compound	space group	method	calculated band gap E_g [eV]
hafnium titanium telluride (Hf3TiTe8)	C2/m	SCAN+rVV10	0.00